Calculated properties

When H diffusion along the Σ13 (431)[-111] symmetric tilt grain boundary in bcc Mo is calculated with RPBE (remark: the same calculation in r2SCAN missed its lab check), the activation energy for migration of interstitial H along [-111] is 0.23 eV and the activation energy for migration of interstitial H along [2-57] is 0.74 eV.

When hydrogen diffusion along the coincidence-site-lattice interface between iridium (111) and titanium-terminated TiN(111) (matched at 16:13 surface cells, rotated by 13.9°, TiN strained by 0.8% and 0.8%) is calculated with r2SCAN meta-GGA (remark: this method missed its lab check; an idealized interface), the activation energy for migration of interstitial H along [-101] is 0.46 eV and the activation energy for migration of interstitial H along [1-21] is 0.46 eV.

When H diffusion along the coincidence interface of Cu(111) with Si-terminated 3C-SiC(111) (matched at 13:9 surface cells, rotated by 13.9°, SiC strained by -1.4% and -1.4%) is calculated with r2SCAN meta-GGA (remark: this method missed its lab check; an idealized interface), the activation energy for migration of interstitial H along [-101] is 0.39 eV and the activation energy for migration of interstitial H along [1-21] is 0.39 eV.

When diffusion of H along the Cu(111)–Ru(0001) coincidence boundary (matched at 13:12 surface cells, rotated by 16.1°, Ru strained by -2.7% and -2.7%) is calculated with r2SCAN meta-GGA (remark: this method missed its lab check; an idealized interface), the activation energy for migration of interstitial H along [-101] is 0.36 eV and the activation energy for migration of interstitial H along [1-21] is 0.36 eV.